crystal; symmetry; case; method; remark; result
diamond cubic Si; Fd-3m; substitutional B adjacent to substitutional Te, charge 0, spin 1/2, about Cs symmetry, nucleus: Si with 4 Si at 2.36 Å, 8.13 Å from the atom with the most spin; r²SCAN on HSE06 geometries; "the cell is far too small for this state; sensitive to the k-mesh"; integrated spin magnetization in the atom's Voronoi volume 0.005 electrons
wurtzite AlN; -; Zr incorporated on the Al sublattice adjacent to an Al vacancy, charge -1, spin 1/2, about C1 symmetry, nucleus: Al with 4 N at 1.87 to 1.89 Å, 1.87 Å from the atom with the most spin; DD-PBE0 on HSE06 geometries; -; integrated spin magnetization in the atom's Voronoi volume 0.002 electrons
monoclinic HfO2; P21/c; Nb on Hf's site next to interstitial F, charge +1, spin 1/2, about C1 symmetry, nucleus: Hf with 7 O at 2.05 to 2.26 Å, 3.01 Å from the atom with the most spin; DD-PBE0 on HSE06 geometries; -; integrated spin magnetization in the atom's Voronoi volume -0.006 electrons
zinc-blende GaP; F-43m; Te on P's site next to a vacancy of Ga, charge -1, spin 1/2, about Cs symmetry, nucleus: P with 4 Ga at 2.36 to 2.38 Å, 3.79 Å from the atom with the most spin; PBEsol on HSE06 geometries; -; integrated spin magnetization in the atom's Voronoi volume 0.037 electrons
3C-CSi; -; Au incorporated on the Si sublattice, 3C polytype, charge +2, spin 1/2, about C3v symmetry, nucleus: Si with 4 C at 1.87 to 1.88 Å, 1.88 Å from the atom with the most spin, mean of 3 alike; DD-PBE0 on HSE06 geometries; -; integrated spin magnetization in the atom's Voronoi volume 0.007 electrons
β-N4Si3; P63/m; Hf incorporated on the Si sublattice adjacent to a N vacancy, charge -2, spin 1/2, on the N site with 3 Si at a mean 1.74 Å, about Cs symmetry, nucleus: Si with 3 N at 1.80 to 1.82 Å, 2.62 Å from the atom with the most spin, mean of 2 alike; DD-PBE0 on HSE06 geometries; -; integrated spin magnetization in the atom's Voronoi volume 0.099 electrons
hexagonal La2O3; -; Ge incorporated on the La sublattice adjacent to interstitial O, charge 0, spin 1/2, about C1 symmetry, nucleus: La with 7 O at 2.37 to 2.67 Å, 2.63 Å from the atom with the most spin; DD-PBE0 on HSE06 geometries; this charge is never the stable one; integrated spin magnetization in the atom's Voronoi volume -0.002 electrons
wurtzite OZn; P63mc; Cr incorporated on the Zn sublattice, charge +1, spin 3/2, about Cs symmetry, nucleus: Cr with 4 O at 1.88 to 1.92 Å, part of the defect and with the most spin; PBEsol on HSE06 geometries; -; integrated spin magnetization in the atom's Voronoi volume 2.576 electrons
HfO4Zr; Pc; Pt incorporated on the Hf sublattice, polar orthorhombic phase, Hf and Zr in alternate (001) planes, charge -3, spin 1/2, about C1 symmetry, nucleus: Zr with 7 O at 2.02 to 2.33 Å and 1 Pt at 2.77 Å, 2.77 Å from the atom with the most spin; DD-PBE0 on HSE06 geometries; this charge is never the stable one; integrated spin magnetization in the atom's Voronoi volume 0.010 electrons
C; Fd-3m; substitutional B adjacent to substitutional S, charge 0, spin 1/2, about Cs symmetry, nucleus: C with 4 C at 1.53 to 1.56 Å, 2.47 Å from the atom with the most spin, mean of 2 alike; r²SCAN on HSE06 geometries; -; integrated spin magnetization in the atom's Voronoi volume 0.021 electrons
rutile SnO2; P42/mnm; Au on Sn's site, charge -1, spin 1, about D2h symmetry, nucleus: Sn with 6 O at 2.02 to 2.08 Å, 3.73 Å from the atom with the most spin, mean of 4 alike; r²SCAN on HSE06 geometries; the ground state is unsure; integrated spin magnetization in the atom's Voronoi volume 0.004 electrons
h-BN; P63/mmc; Mg incorporated on the B sublattice adjacent to O incorporated on the N sublattice, at the measured lattice, charge -1, spin 1/2, about Cs symmetry, nucleus: N with 3 B at 1.44 to 1.51 Å and 1 Mg at 2.29 Å, 1.51 Å from the atom with the most spin; r²SCAN on HSE06 geometries; -; integrated spin magnetization in the atom's Voronoi volume 0.043 electrons
m-O2Zr; -; Y incorporated on the Zr sublattice adjacent to the H interstitial, charge -1, spin 1/2, about C1 symmetry, nucleus: Zr with 7 O at 2.03 to 2.29 Å, 3.32 Å from the atom with the most spin; DD-PBE0 on HSE06 geometries; this charge is never the stable one; integrated spin magnetization in the atom's Voronoi volume 0.047 electrons
rutile O2Ti; -; Ir incorporated on the Ti sublattice, charge 0, spin 1/2, about C2h symmetry, nucleus: Ir with 6 O at 1.96 to 2.02 Å, part of the defect and with the most spin; HSE06; -; "integrated spin magnetization in the atom's Voronoi volume 0.666 electrons; net s-electron spin within the atom's projector augmented-wave sphere 0.041 electrons; local p-channel spin population (PAW-sphere projection) 0.004 electrons; d-orbital spin population in the atom's PAW sphere 0.670 electrons"
monoclinic Ga2O3; -; Be incorporated on the Ga sublattice adjacent to a Ga vacancy, charge -1, spin 1/2, on the Ga site with 4 O at a mean 1.84 Å and the Ga site with 6 O at a mean 2.00 Å, about C1 symmetry, nucleus: Ga with 5 O at 1.87 to 1.99 Å, part of the defect, 3.3 Å from the atom with the most spin; PBEsol on HSE06 geometries; "this charge is never the stable one; the ground state is unsure"; integrated spin magnetization in the atom's Voronoi volume -0.002 electrons
theta-Al2O3; -; Hf incorporated on the Al sublattice adjacent to an Al vacancy, charge -1, spin 1/2, on the Al site with 4 O at a mean 1.77 Å and the Al site with 6 O at a mean 1.93 Å, about Cs symmetry, nucleus: Hf with 6 O at 1.98 to 2.17 Å, part of the defect, 6.58 Å from the atom with the most spin; DD-PBE0 on HSE06 geometries; -; integrated spin magnetization in the atom's Voronoi volume 0.000 electrons
diamond-cubic Ge; -; Ge vacancy adjacent to the H interstitial, at the measured lattice, charge 0, spin 1/2, about Cs symmetry, nucleus: Ge with 3 Ge at 2.46 to 2.55 Å and 1 H at 2.72 Å, 3.57 Å from the atom with the most spin, mean of 2 alike; DD-PBE0 on HSE06 geometries; "probably depends on the cell's size; sensitive to the k-mesh"; integrated spin magnetization in the atom's Voronoi volume 0.041 electrons
wurtzite GaN; P63mc; Fe on Ga's site next to Sn on Ga's site, charge 0, spin 2, about Cs symmetry, nucleus: Fe with 4 N at 2.00 to 2.10 Å, part of the defect and with the most spin; r²SCAN on HSE06 geometries; -; integrated spin magnetization in the atom's Voronoi volume 3.546 electrons
GaInO4Zn; P2/m; Li incorporated on the Zn sublattice adjacent to a Zn-on-Ga antisite, Ga and Zn ordered in rows, charge +1, spin 3/2, about C1 symmetry, nucleus: Ga with 5 O at 1.87 to 2.14 Å, 1.91 Å from the atom with the most spin; DD-PBE0 on HSE06 geometries; -; integrated spin magnetization in the atom's Voronoi volume -0.011 electrons
N2OSi2; Cmc21; B incorporated on the Si sublattice adjacent to an O-on-N antisite, charge -1, spin 1/2, about C1 symmetry, nucleus: Si with 1 O at 1.65 Å and 3 N at 1.69 to 1.75 Å, 3.07 Å from the atom with the most spin; DD-PBE0 on HSE06 geometries; this charge is never the stable one; integrated spin magnetization in the atom's Voronoi volume 0.037 electrons
MgO; Fm-3m; Zn on Mg's site, charge +1, spin 1/2, about D2h symmetry, nucleus: Mg with 6 O at 2.07 to 2.13 Å, 2.13 Å from the atom with the most spin, mean of 4 alike; HSE06; -; "integrated spin magnetization in the atom's Voronoi volume -0.003 electrons; local p-channel spin population (PAW-sphere projection) -0.001 electrons"
bixbyite O3Y2; -; Bi incorporated on the Y sublattice, charge +1, spin 1/2, on the Y site with 6 O at a mean 2.28 Å, about S6 symmetry, nucleus: Y with 6 O at 2.22 to 2.37 Å, 3.55 Å from the atom with the most spin, mean of 6 alike; r²SCAN on HSE06 geometries; this charge is never the stable one; integrated spin magnetization in the atom's Voronoi volume 0.002 electrons
alpha-quartz O2Si; P3221; Zr incorporated on the Si sublattice adjacent to the Cu interstitial, charge 0, spin 1/2, about C1 symmetry, nucleus: Cu with 3 O at 2.13 to 2.44 Å and 1 Zr at 2.61 Å, part of the defect and with the most spin; HSE06; this charge is never the stable one; "integrated spin magnetization in the atom's Voronoi volume 0.421 electrons; net s-electron spin within the atom's projector augmented-wave sphere 0.151 electrons; local p-channel spin population (PAW-sphere projection) 0.023 electrons; d-orbital spin population in the atom's PAW sphere -0.051 electrons"
O4SiZr; I41/amd; F incorporated on the O sublattice adjacent to La incorporated on the Zr sublattice, charge -1, spin 1/2, about Cs symmetry, nucleus: Si with 4 O at 1.61 to 1.63 Å, 3.66 Å from the atom with the most spin, mean of 2 alike; r²SCAN on HSE06 geometries; this charge is never the stable one; integrated spin magnetization in the atom's Voronoi volume 0.006 electrons